Calculated properties

With r2SCAN+rVV10, we obtain for Ti3Mn3Ir2RhSn3 (space group Imm2) a ΔE_mix vs. F-43m TiMnRhSn and F-43m TiMnIrSn of -0.365 meV/atom.